initially clean W(110) with 10.6 Cl atoms added per nm², recoil ejection of WCl from the surface, one run with WCl recoiling as a unit at an initial 10.86 eV along the outward normal, bound to the surface by 10 W–W bonds, its W starting 2.38 Å below the uppermost atom, 0.85 nm² supercell at 0 K by r²SCAN molecular dynamics -> greatest force pulling the WCl back 4.52 eV/Å, rise of the WCl at the greatest force 1.38 Å, angle of its flight from the normal (as the WCl comes clear) 0 degrees, kinetic energy of its lateral motion (as the WCl comes clear) 0.00 eV, kinetic energy of its rotation and vibration (as the WCl comes clear) 0.02 eV, kinetic energy of the slab (as the WCl comes clear) 1.05 eV
bond-breaking step that turns adsorbed AlH(CH₃)₂Cl into adsorbed Al(CH₃)₂Cl plus hydrogen adatom on Al/Ru-terminated RuAl(110) by r²SCAN+rVV10//rev-vdW-DF2 (remark: this method puts whole depositions too far uphill; the slab's lower magnetic state isn't used) -> reaction energy (each species adsorbed separately) -0.55 eV
amorphous In-Ga-Zn-O (In:Ga:Zn = 2:1:2), 91 O atoms, defect-free quenched configuration #7 by r2SCAN meta-GGA (remark: not checked against measurements; a learned potential made the glass) -> mean initial-state O 1s binding-energy shift (of the 6 bonded to 2 In and 1 Ga, relative to the mean of all) 0.17 eV, mean initial-state O 1s binding-energy shift (of the 4 bonded to 2 In and 2 Ga, relative to the mean of all) 0.34 eV, mean initial-state O 1s binding-energy shift (of the 9 bonded to 2 In, 1 Ga and 1 Zn, relative to the mean of all) 0.12 eV, mean initial-state O 1s binding-energy shift (of the 7 bonded to 2 In and 1 Zn, relative to the mean of all) -0.36 eV, mean initial-state O 1s binding-energy shift (of the 8 bonded to 2 In and 2 Zn, relative to the mean of all) -0.27 eV, mean initial-state O 1s binding-energy shift (of the 6 bonded to 3 In and 1 Ga, relative to the mean of all) -0.18 eV
amorphous In-Zn oxide (In:Zn = 5:1), O atom (bonded to 4 In; 3.94 Å from the defect) at an O vacancy with one H 2.3 Å away (charge -1; as H on metal; the missing O was bonded to 1 In and 2 Zn; the metals nearest to the vacant site are Zn at 1.5 Å, Zn at 1.6 Å, In at 1.8 Å, In at 3.0 Å and In at 3.7 Å) by r2SCAN meta-GGA (remark: not checked against measurements; a learned potential made the glass; it may ionize in a larger cell; metals trap two of the electrons, and in HSE06 such forms are almost never as stable as charge +1; without the cell's charged background, about 0.2 eV higher per unit of positive charge; with the core hole its sign may differ) -> initial-state O 1s binding-energy shift (relative to its element's mean in the defect-free film) -0.14 eV, initial-state O 1s binding-energy shift (relative to the same atom without the defect) -0.03 eV
a-InGaZnO₄, reaction In-O + H2 → In-H + H-O of one molecule with one In-O bond, a single representative In–O bond, 2.18 Å, whose attacked In has 5 O nearest neighbours and whose leaving O has 1 Ga, 1 Zn and 1 In at angles of 114° and 126° to it by r²SCAN+rVV10 (remark: barely checked against measurements; a learned potential made the glass; probably about 0.2 eV too low, to judge by coupled cluster on molecules; the search is unsure in glasses with a metal; reducing the cations instead may be far more favourable) -> transition-state energy (relative to the free gas and the empty glass) 1.64 eV, activation barrier (from the molecule's lowest state beside the bond) 0.48 eV
substitutional Cl at the O site in amorphous Ga₂O₃, at the position of a host O atom formerly bound to Ga (1.83 Å), Ga (1.91 Å) and Ga (1.92 Å) by HSE06 hybrid DFT (remark: a learned potential made the glass; not checked against measurements; one site in one model; may include the glass's own relaxation) -> Fermi level, counted upwards from the conduction band minimum, at which the ion takes two electrons and parts into a neutral O vacancy and a distant ion (charge +1) -0.26 eV
diffusion of the pair of substitutional Cu and a vacancy on Ni sites along the coincidence interface of NiAl(110) with Si-terminated 3C-SiC(111), 10:14 heterointerface supercell, azimuthal angle 10.9°, misfit strain of 1.4% and -0.6% accommodated in SiC by r2SCAN meta-GGA (remark: this method missed its lab check; an idealized interface) -> segregation energy from the same defect in bulk NiAl (negative if bound) -0.43 eV
hydroxylated anatase TiO2(001), with 4.7 terminal OH per nm², reaction O-TiCl3* + H2O → O-TiCl2(OH)* + HCl (co-reactant's ligand exchange; following O-H* + TiCl4 → O-TiCl3* + HCl; the grafted Ti is bonded to one O and one OH of the surface), 1.28 nm² cell by HSE06-D3(BJ)//r²SCAN+rVV10 (remark: not checked against measurements) -> reaction energy (from the separated reactants to the separated products, at the best site found) -0.33 eV
amorphous In-Ga-Zn-O (In:Ga:Zn = 1:3:2), Ga atom (bonded to 4 O; 3.21 Å from the defect) at an O vacancy with one H 2.2 Å away (charge -1; as H on metal; the missing O was bonded to 3 Ga; the metals nearest to the vacant site are Ga at 1.6 Å, Ga at 1.6 Å, Ga at 2.5 Å, Ga at 3.2 Å and Ga at 3.3 Å) by r2SCAN meta-GGA (remark: not checked against measurements; a learned potential made the glass; metals trap two of the electrons, and in HSE06 such forms are almost never as stable as charge +1; without the cell's charged background, about 0.2 eV higher per unit of positive charge; with the core hole its sign may differ) -> initial-state Ga 1s binding-energy shift (relative to its element's mean in the defect-free film) -0.14 eV, initial-state Ga 1s binding-energy shift (relative to the same atom without the defect) -0.12 eV
(101)-oriented alpha-cristobalite SiO₂ with 4.9 Q3 Si-OH surface sites per nm², band of the O-H stretch of hydrogen-bonded OH bonded to Si (mixed with the O-H stretch of weakly hydrogen-bonded OH bonded to Hf and Si; the higher in wavenumber of 2 such; one mode per cell) at the reacting site after the step O-HfCl3* + glycol → O-HfCl2(OCH2CH2OH)* + HCl (earlier: HfCl4 binds at O-H and loses Cl as HCl), 1.6 nm² supercell by r²SCAN+rVV10 (remark: such values missed their lab check in r2SCAN+rVV10; the product may have lower forms; rough for a hydrogen-bonded group) -> anharmonic wavenumber (Morse estimate) 3449 cm-1
Zn/W co-substituted Pca2₁ Hf₀.₅Zr₀.₅O₂ (Zn on 3.12% of cation sites, W on 3.12% of cation sites), relaxed lattice parameters and positions (zero stress), one Hf₁₅Zr₁₅ZnWO₆₄ SQS, no configurational averaging by r²SCAN+rVV10 -> effective coordination number of W 6.3, mean bond length of W 1.970 Å, effective coordination number of O 3.3, mean bond length of O 2.125 Å
SiCl₄(ads) → SiCl₃(ads) + Cl(ads) on TaSi₂(10-12) (Si termination, F precoverage 15.7 nm⁻²), 1.53 nm² surface supercell by rev-vdW-DF2 (remark: this method missed its lab check on clean surfaces' barriers; the layer has a lower arrangement that the search missed; the barrier may be far too high, as the path may not begin at the reactant's lowest pose; the surface itself rearranges; counts from the reactant's rearranged layer; the top may be too high, as its layer is in a higher form than the reactant's; the search may have missed a lower arrangement of the layer; may include a further rebuilding of the surface) -> energy of the transition state relative to the gas-phase reactant 1.76 eV